Calculated properties

According to r2SCAN with HSE06's shift, amorphous Si-B-O-N (cation ratio Si:B = 90:10, N/(N+O) = 0.05) (remark: a learned potential made the glass) has a calculated Tauc gap energy E_T of 7.65 eV and a RI at 633 nm of 1.498. According to r2SCAN+rVV10, amorphous Si-Al-B-O-N (cation ratio Si:Al:B = 75:19:6, N/(N+O) = 0.22) (remark: a learned potential made the glass) has a material density of 2.494 g/cc, a Young modulus of 102 GPa, an average cation coordination number of 3.92, a mean bond length of 1.667 Å and a ΔE_f of -2.46 eV atom⁻¹. According to r2SCAN+rVV10, amorphous Al0.66Zr0.25Hf0.09Ox (remark: a learned potential made the glass) has a material density of 4.632 g/cc, a Young modulus of 149 GPa, an average cation coordination number of 5.29, a mean bond length of 1.945 Å and a ΔE_f of -3.40 eV atom⁻¹. According to r²SCAN, amorphous Mo–Al–W (57 at.% Mo, 28 at.% Al and 15 at.% W) (remark: a learned potential made the glass) has a material density of 9.470 g/cc, a mean coordination of 12.6, a mean bond length of 2.829 Å and a ΔE_f of 0.121 eV atom⁻¹. According to r2SCAN+rVV10, amorphous Sn0.7Ga0.16Hf0.14Ox (remark: a learned potential made the glass) has a material density of 6.831 g/cc, a Young modulus of 134 GPa, an average cation coordination number of 5.77, a mean bond length of 2.051 Å and a ΔE_f of -2.05 eV atom⁻¹. At the r2SCAN+rVV10 level, amorphous Al0.41Hf0.22Zr0.21Sc0.16Ox (remark: a learned potential made the glass) shows a material density of 5.398 g/cc, a Young modulus of 141 GPa, an average cation coordination number of 5.62, a mean bond length of 2.013 Å and a ΔE_f of -3.52 eV atom⁻¹. According to r2SCAN+rVV10, amorphous Si-Al-Ca-O-N (cation ratio Si:Al:Ca = 60:23:17, N/(N+O) = 0.59) (remark: a learned potential made the glass) has a material density of 2.955 g/cc, a Young modulus of 158 GPa, an average cation coordination number of 4.46, a mean bond length of 1.933 Å and a ΔE_f of -1.97 eV atom⁻¹. According to r2SCAN with HSE06's shift, amorphous Si-Ca-O-N (cation ratio Si:Ca = 53:47, N/(N+O) = 0.37) (remark: a learned potential made the glass) has a calculated Tauc gap energy E_T of 4.92 eV and a RI at 633 nm of 1.813. According to a learned potential, amorphous Ge–Sb–Te (5 at.% Ge, 11 at.% Sb and 84 at.% Te) has a mass density ρ_m of 5.856 g/cc, a number of atoms per unit volume of 28.39 atoms/nm³ and a mean coordination number ⟨r⟩ of 2.793. According to r2SCAN with HSE06's shift, amorphous In0.32Zn0.31Sn0.24Zr0.13Ox (remark: a learned potential made the glass) has a RI at 633 nm of 2.098. According to r²SCAN, amorphous Zn64Ga14Si14Sn8 oxide (remark: a learned potential made the glass) has a DC dielectric constant of 11.1. At the r2SCAN with HSE06's shift level, amorphous Ge–As–Sb–Te (5 at.% Ge, 13 at.% As, 21 at.% Sb and 61 at.% Te) (remark: a learned potential made the glass; this method failed a lab check: Tauc gap, between like materials) shows a calculated Tauc gap energy E_T of 0.616 eV.